First-principles data

Compound  Space group  Case  Theory  Remark  Result
amorphous In-Ga-Zn-O (In:Ga:Zn = 2:1:3)  -  Zn atom (bonded to 4 O at 1.92 to 2.07 Å) (the 3rd highest in coupling of 3 such), pristine, quenched model 2  LAK on r²SCAN geometries  such values missed their lab check; a learned potential made the glass  ⁶⁷Zn quadrupolar coupling constant C_Q 16.2 MHz
a-InZnO (In:Zn = 2:1)  -  O atom (bonded to 2 In and 2 Zn at 2.01 to 2.26 Å), pristine, quenched model 2  r²SCAN with semicore states  such values missed their lab check; a learned potential made the glass; the sign means little, as η is near 1  ¹⁷O QCC (C_Q) -2.43 MHz
Hf0.5Zr0.5O2:Sc (12.5 cat%) in the monoclinic P21/c phase with compensating V_O on 3.12% of sites  -  epitaxially strained to the (001) plane of the polar phase at 0% biaxial strain, in its own lowest-energy orientation, single Hf14Zr14Sc4O62 SQS  HSE06 on r²SCAN+rVV10 geometries  not checked against measurements  computed band gap (counting any defect levels) 5.08 eV
gas-phase reaction BH2N(C(CH3)(NCH3))(CH3) → CH3NC(CH3)NCH2 + BH3  -  -  rev-vdW-DF2//PBE0-D3(BJ)  not checked against measurements  Δ_rH(298 K) 273.1 kJ/mol
the second transition state in the aqueous cleavage of the In-P bond of In(OH)2(H2O)-PH2 (a cluster model of InP) by acid hydrolysis with H3O⁺  -  3 further explicit waters, etchant at 1 mol/L, hydrolysis; at this point: In-P breaks  B3LYP-D4/C-PCM  -  In(central)–P(leaving) bond length 3.627 Å; unsigned wavenumber of the imaginary mode 53 cm^-1
WC  P-6m2, no. 187  free-standing (11-20) slab, 0.73 nm thick,, 5-atomic-layer-thick film  RPBE on rescaled r²SCAN geometries  functionals differ widely on its moments  largest local magnetic moment on any atom 0.00 μ_B
pair of neutral Cu and Mo atoms in vacuum  -  most stable electronic state found, E = 0 for the dissociated atoms  scalar-relativistic ωB97M-V  not checked against measurements  interaction potential at an internuclear distance of 1.3 Å 29.67 eV; interaction potential at an internuclear distance of 1.4 Å 19.01 eV; interaction potential at an internuclear distance of 1.5 Å 11.94 eV; interaction potential at an internuclear distance of 1.6 Å 7.280 eV; interaction potential at an internuclear distance of 1.8 Å 2.136 eV; interaction potential at an internuclear distance of 2 Å -0.160 eV
CH2C(C)O/Mo(111) adsorption system  -  -  RPBE//rev-vdW-DF2  the same calculation in rev-vdW-DF2 missed its lab check  E_f [CH4(g)/H2O(g)/H2(g) reference] 3.16 eV
reaction Cu(acac)2* → Cu(CH3C(O)CHC(CH2)O)(acac)* + H* on Al-terminated θ-CuAl2(001) precovered with 2.7 C2H5 per nm²  -  1.83 nm² cell, acac: acetylacetonate  harmonic transition-state theory on r²SCAN+rVV10//rev-vdW-DF2  the same calculation in rev-vdW-DF2 missed its lab check on clean surfaces' barriers; the surface itself rearranges; may be too fast, as any rise to the separated fragments isn't counted  log10 of the reactive sticking coefficient at 300 °C, neglecting site blocking by the layer 0.0
amorphous In-Ga-Zn-O (In:Ga:Zn = 1:3:2)  -  Ga atom (bonded to 4 O; 2.47 Å from the defect) at an O vacancy holding two H (charge +2; as one H on metal and a hydroxyl; the missing O was bonded to 2 In, 1 Ga and 1 Zn; nearest metals Ga at 1.7 Å, In at 2.2 Å, Zn at 2.6 Å, In at 2.7 Å and Ga at 3.7 Å)  LAK on r²SCAN geometries  such values missed their lab check; a learned potential made the glass  C_Q (e²qQ/h) of ⁷¹Ga 37.5 MHz
dissociation step *CHCCHCHCC → *CCHCHCC + *CH on the (10-11) facet of Ru  -  -  RPBE//rev-vdW-DF2  -  activation energy from the adsorbed reactant 0.90 eV
hexagonal GaN  -  Ir_Ga, spin-polarized, total moment 1 μB at charge state +1 and 2 μB at charge state 0  DD-r²SCAN  such barriers missed their lab check, and real ones can be far lower  Marcus barrier for electron capture in charge state +1 0.37 eV; Marcus-theory energy barrier to hole capture, initial charge 0 0.80 eV
neutral Ge–Si bond hydrolysis in Ge(SiH3)(OH)2–SiH3 (SiGe cluster model) in water  -  3 additional explicit water molecules, pure water, associative mechanism  PBE0-D3(BJ)/SMD//B3LYP-D4  this method missed its lab check; ωB97M-V's barriers for Ge and SiGe are far above those from measured etch rates  Gibbs free energy barrier at 25 °C (largest rise from the reactants or any preceding minimum) 151.4 kJ/mol; log10 of the per-bond transition state theory rate in s⁻¹ at 25 °C in pure H2O -13.7
rutile TiO2 with 1 Al for Ti and 1 F for O in 8 formula units  -  lowest arrangement found, (001) film at +2% biaxial strain, space group Cm  r²SCAN+rVV10  not checked against measurements  average Al–ligand bond length 1.908 Å; length of the shortest bond to any aluminum atom 1.875 Å; ECoN(Al) 5.9; maximum atomic displacement of Al relative to its ideal position 0.02 Å; average Ti–ligand bond length 1.946 Å; length of the shortest bond to any titanium atom 1.784 Å
otherwise H-covered Si(001)-2×1  -  band of the Sn-Si stretch of SiH2 bonded to Cl and Sn (one mode per cell) at the reacting site after the step SiH2Cl2(g) → SiH2Cl* + Cl* (at the two atoms of one dimer (bare Si and bare Sn)), 2.4 nm² cell  GGA-PBEsol  not checked against measurements; the product may have lower forms  absolute IR intensity A per cell (E-field perpendicular to the surface) 0.0 km/mol
NiSi  Pnma, no. 62  Mn_Si, Δμ_i ≤ 0 and vacancy E_f ≥ 0 as the only bounds on the rich limits, no limits from other compounds  r2SCAN meta-GGA  not checked against measurements  heat of solution of bulk manganese at the Ni-rich limit -0.15 eV; heat of solution of bulk manganese at the Si-rich limit 0.80 eV